Compound & System & Method & Remark & Zero-point correction ΔE$_{ZPE}$ for the intact molecule adjacent to the bond before reaction (vs. isolated molecule and pristine glass) [eV] \\
\hline
amorphous GeSe & reaction Ge-Se + HCl → Ge-Cl + H-Se of one molecule with one Ge-Se bond, at one 2.43 Å bond picked as typical, with the attacked Ge bonded to 2 Se and 1 Ge, and the leaving Se to 2 Ge at an angle of 104° to the bond & r2SCAN+rVV10 & a learned potential made the glass & 0.04 \\